Compound; Space group; System; Theory; Remark; Result
intermetallic Ni3PtAg5; No. 44; -; hybrid DFT (HSE06); doubtful: it includes the strain energy of another functional's geometry; mixing enthalpy with respect to I4/mmm Ni4Ag5 and I4/mmm Pt4Ag5 -125.8 meV/atom
Sr3Nb2O8 (strontium niobium oxide); No. 166; -; DFT (PBEsol); -; heat of formation -2.98 eV/atom
Nb2TiSe6; -; P substituting for Se (next to 1 Nb and 2 Ti) in a sheet, 1 in 18; hybrid DFT (HSE06); -; WF 5.08 eV
(110)-oriented intermetallic MgAgSn surface; No. 139; 6.8 Å thin film; DFT (LDA); doubtful: it includes the strain energy of another functional's geometry; surface formation energy 0.95 J m-2
Ti2RhS4; C2/m; (001) surface, 10.4 Å film; PET-MAD-S 1.6 (machine-learned potential); -; surface formation energy 1.66 J m-2
SrAgCu2Sb2; P-3m1; (10-10) surface, 7.6 Å film; SOGGA; -; WF 4.50 eV
Cs3CoH6 (cesium cobalt hydride); No. 225; neutral H vacancy (V_H), supercell of 30 atoms; DFT (r2SCAN); -; "average outward relaxation of the first-neighbor shell around the defect 0.113 Å; maximum atomic displacement in the host lattice 0.252 Å"
In2GaAlAs4 (indium gallium aluminum arsenide); No. 156; Si substituting for Al (Si_Al), 1 of 4 replaced; PET-MAD-S 1.6 (machine-learned potential); -; energy of substitution 1.37 eV
barium gallate; No. 40; Zn substituting for Ga (Zn_Ga), 1 of 12 replaced; DFT (PBEsol); -; energy of substitution 3.27 eV
HfRhSn; P-62c; neutral Rh vacancy (10-fold site), 36-atom cell, from the pure elements; r2SCAN-L; doubtful: it includes the strain energy of another functional's geometry; formation energy 2.59 eV
RhPoAt; No. 12; nanosheet, 1L nanosheet; rVV10; -; electron affinity (EA) 4.17 eV
Ca2GaSi (calcium gallium silicide); No. 38; (110) surface, 8.9 Å thin film; hybrid DFT (HSE06); -; near-Fermi-level density of states (DOS, window half-width ≈ 0.2 eV) 0.356 states/eV per atom